Simulation summary

Crystal	Symmetry	Case	Method	Result
IrSn₄	P4/nbm	-	DFT (PBEsol)	optical reflectance for 589 nm light 61.55 %; real part of the complex refractive index at 589 nm 3.520; 589 nm extinction coefficient 4.024; real part of the complex refractive index at 193 nm 0.777; 193 nm extinction coefficient 2.420
Sr2CoMoO6	I4/m	-	r2SCAN meta-GGA	optical reflectance for 589 nm light 13.56 %; real part of the complex refractive index at 589 nm 2.025; 589 nm extinction coefficient 0.469; real part of the complex refractive index at 193 nm 1.758; 193 nm extinction coefficient 0.919
ZrTeSe₄	P2/m	Zr-site vanadium, 1/4 substitution	r2SCAN+D3(BJ)	optical reflectance for 589 nm light 42.10 %; real part of the complex refractive index at 589 nm 3.733; 589 nm extinction coefficient 1.841; real part of the complex refractive index at 193 nm 0.932; 193 nm extinction coefficient 1.612
Zr₂TiO₄	Fmmm	-	DFT (PBEsol)	optical reflectance for 589 nm light 65.23 %; real part of the complex refractive index at 589 nm 2.138; real part of the complex refractive index at 193 nm 2.318; 193 nm extinction coefficient 0.653